SiOCH, modeled as methylated amorphous SiO2 with 2.8 Si-CH3 and 1.4 OH per nm², reaction O-H* + HfCl4 → O-HfCl3* + HCl, lateral cell area 1.45 nm², under 10 Pa of gas
functional: transition-state theory on rev-vdW-DF2//r2SCAN+rVV10
remark: this method missed its lab check on sticking probabilities; one patch of a glass that a learned potential made; the slab may have a lower form
Arrhenius activation energy referenced to the adsorbed state at 250 °C: 0.46 eV
log k (base 10, k in s⁻¹) for the surface reaction from the adsorbed state at 250 °C: 8.0
log10(k_rev/s⁻¹) at 250 °C: 9.3
log10 of the reactive sticking coefficient at 250 °C: -2.0